formula	system	method	remark	result
W(110) (clean surface)	surface W atom (bonded to 10 W, and to 2 C of the adsorbate; 0.1 Å above the adsorbate-free surface's top heavy atom; one of 2 alike) beside intact adsorbed PhSH, adsorbed at a surface density of 0.88 × 10¹⁴ per cm²	RPBE ΔSCF on r2SCAN+rVV10 geometries	its lab check passed, but had no case like this; at best metastable, as a reacted form is lower	W 4f7/2 core-electron binding energy (CEBE) from E$_F$ on a scale anchored to one measured line 31.23 eV; W 4f7/2 binding energy shift relative to the substrate peak -0.17 eV
monoclinic HfO2(010) between W(110) electrodes	W atom (bonded to 2 O at 2.21 to 2.23 Å, 7 W at 2.74 to 3.35 Å and 1 Hf at 3.61 Å; in the electrode's outer plane) in a stack	PBEsol ΔSCF on r2SCAN geometries	atoms' shifts narrowly missed their lab check; one small model of the interface	BE(W 4f7/2) from the Fermi level after calibration against a single measured line 31.55 eV; W 4f chemical shift from the mean binding energy in the electrode interior 0.46 eV; initial-state contribution to the W 4f core-level shift relative to the mean line inside the electrode 0.66 eV; final-state (screening) contribution to the W 4f binding-energy shift, referenced to the electrode-interior average -0.20 eV